Calculated properties

ordered K1.5Li0.5NpO3 (C2/m) by r2SCAN shifted to the HSE06 gap -> photon energy at which the direct absorption coefficient reaches 1 μm⁻¹ 3.35 eV, calculated offset of the absorption onset above the band gap 0.02 eV, photon energy at which the direct absorption coefficient reaches 10 μm⁻¹ 3.42 eV, α_direct at λ = 589 nm 0.00 per μm, ideal solar cell efficiency for a 0.5 μm thick absorber with direct absorption only 2.0 %
Hf2(AsO4)2(SO4) (Cc) by r2SCAN shifted to the HSE06 gap -> photon energy at which the direct absorption coefficient reaches 1 μm⁻¹ 7.08 eV, calculated offset of the absorption onset above the band gap 0.22 eV, photon energy at which the direct absorption coefficient reaches 10 μm⁻¹ 7.34 eV, α_direct at λ = 589 nm 0.00 per μm, ideal solar cell efficiency for a 0.5 μm thick absorber with direct absorption only 0.0 %